Computed values

amorphous Si61Ti30Nb9 oxide by r2SCAN+rVV10 (remark: a learned potential made the glass; this method failed its lab check; its conductivities tend to be low) -> Allen-Feldman thermal conductivity (100 K) 0.441 W/(m K), Allen-Feldman thermal conductivity (150 K) 0.594 W/(m K), Allen-Feldman thermal conductivity (200 K) 0.697 W/(m K), Allen-Feldman thermal conductivity (250 K) 0.771 W/(m K), Allen-Feldman thermal conductivity (400 K) 0.906 W/(m K), Allen-Feldman thermal conductivity (500 K) 0.955 W/(m K)
amorphous TiO2, interstitial Cu, mean over sites by HSE06 (remark: this method missed its lab check; a learned potential made the glass) -> vertical level above valence band (charge +3 to +2) 2.11 eV, vertical level below conduction band (charge +3 to +2) 2.14 eV, vertical level above valence band (charge +2 to +1) 3.78 eV, vertical level below conduction band (charge +2 to +1) 0.46 eV, vertical level above valence band (charge +1 to +2) 1.11 eV, vertical level below conduction band (charge +1 to +2) 3.13 eV